Calculated properties

compound & symmetry & system & method & remark & largest ratio of power factor to scattering time at 300 K [×10¹⁰ W/(m K² s)] & largest ratio of power factor to scattering time at 600 K [×10¹⁰ W/(m K² s)] & largest ratio of power factor to scattering time at 900 K [×10¹⁰ W/(m K² s)] \\
\hline
AlHg$_2$AgS$_4$ & I$\bar{4}$2m, no. 121 & holes & r2SCAN with spin–orbit coupling & The undoped crystal's own electrons and holes change the coefficient by 10 μV/K or more up to 10¹⁹ per cm³ at 900 K, and the second set's often at heavier doping and lower temperature too. Those values, of which some even have their sign reversed, hang on the gap, and on giving electrons and holes the same relaxation time. r2SCAN usually makes a gap too narrow. HSE06 gives these bands a gap of 1.55 eV & 27 & 45 & 53 \\
SnCdAg$_2$Se$_3$S & Cm, no. 8 & electrons & r2SCAN with spin–orbit coupling & The undoped crystal's own electrons and holes change the coefficient by 10 μV/K or more up to 10¹⁸ per cm³ at 600 K and up to 10¹⁹ at 900 K, and the second set's often at heavier doping and lower temperature too. Those values hang on the gap, and on giving electrons and holes the same relaxation time. r2SCAN usually makes a gap too narrow. HSE06 gives these bands a gap of 0.81 eV & 0.95 & 2.7 & 5.5 \\